DFT (PBEsol) gives Sc2MnRu2Sn (P-3m1) (remark: without LO-TO splitting) a top optical phonon of 257 cm-1.